- 1T-titanium diselenide, 2D sheet, 4 layers: SCAN (remark: doubtful) WF 5.46 eV
- LiIr3 [Imm2], (100) surface, 8.0 Å film: optB88-vdW mean density of states in a window of roughly ±0.2 eV centred on E_F 0.858 states/eV per atom